DFT results

Q: What does MACE-MPA-0 (machine-learned potential) give for tetragonal BeMgSe₂ (P4̄m2)?
A: The c44 is 31.10 GPa, the ν_VRH is 0.299, the longitudinal sound velocity v_l (polycrystalline) is 5.111 km s⁻¹, the transverse sound velocity v_t of the polycrystalline aggregate is 2.736 km s⁻¹ and the Debye temperature Θ_D from the average sound velocity is 324.6 K.

Q: What does r2SCAN give for monoclinic SrCa₃Pt₄Ga₂ (C2)?
A: The density is 8.596 g/cm^3, the average nearest-neighbor distance ⟨d_NN⟩ is 2.753 angstrom, the unit-cell parameter a is 7.090 angstrom, the lattice parameter b is 9.062 angstrom, the lattice parameter c is 7.084 angstrom and the conventional unit cell angle β is 106.8 degrees.

Task: estimate the HISS result for PRhF6 (R-3).
Answer: calculated band gap E_g 4.4 eV

Task: estimate the PBEsol result for tetragonal NiAg₄Cu₂ (I4/mmm).
Answer: formation energy per atom 0.2 eV per atom